LaNb26C27 (space group Fm-3m) / SG4 / DOS within ~0.4 eV of E_F: 0.372 states/eV per atom
InAg2AuLa4 (space group R-3m) / optPBE-vdW / DOS within ~0.4 eV of E_F: 0.993 states/eV per atom
Cr5B6 (space group Cmmm) / MGGAC / DOS within ~0.4 eV of E_F: 0.602 states/eV per atom
orthorhombic ruthenium diboride, Si replacing Ru, doped with 6.25% silicon / vdW-DF / DOS within ~0.4 eV of E_F: 0.265 states/eV per atom
CoMo6 (space group I4/mmm) / DFT (r2SCAN) / DOS within ~0.4 eV of E_F: 0.710 states/eV per atom / near-E_F spin polarization: 3.53 % / maximum local spin moment: 1.926 μB
Nb2CN (space group P-6m2), neutral Nb vacancy (next to 6 N), calculated in a cell of 32 atoms / DFT (r2SCAN) / DOS within ~0.4 eV of E_F: 0.387 states/eV per atom
AlRh3 (space group P4/mbm), neutral Rh vacancy (13-fold site), calculated in a cell of 32 atoms / DFT (LDA) / DOS within ~0.4 eV of E_F: 0.926 states/eV per atom
Y6As2PS3 (space group P-1) / r2SCAN+SOC / DOS within ~0.4 eV of E_F: 0.309 states/eV per atom
ZnPdYGe2 (space group I-4m2), neutral Ge-on-Pd antisite defect, calculated in a cell of 25 atoms / DFT-PBEsol / DOS within ~0.4 eV of E_F: 0.336 states/eV per atom
Fe2IrCo2NiGa2 (space group P-4m2) / AM05 / DOS within ~0.4 eV of E_F: 0.744 states/eV per atom / near-E_F spin polarization: -47.88 % / maximum local spin moment: 2.765 μB
Hf3Zr3IrSb2 (space group P31m) / hybrid DFT (HSE06) / DOS within ~0.4 eV of E_F: 0.505 states/eV per atom
FeV11 (space group Immm) / BEEF-vdW / DOS within ~0.4 eV of E_F: 1.388 states/eV per atom
In4Rb (space group I4/mmm) / hybrid DFT (HSE06) / DOS within ~0.4 eV of E_F: 0.302 states/eV per atom
Ni8Ge (space group I4/mmm) / r2SCAN+rVV10 / DOS within ~0.4 eV of E_F: 1.036 states/eV per atom / maximum local spin moment: 0.590 μB
ZrHf3Mg3 (space group P6_3/m), neutral Hf vacancy, calculated in a cell of 28 atoms / MS2 / DOS within ~0.4 eV of E_F: 0.869 states/eV per atom
Ta2MoGa (space group P4/mmm), Al substituting for Ga, 1 in 8 / rev-vdW-DF2 / DOS within ~0.4 eV of E_F: 0.593 states/eV per atom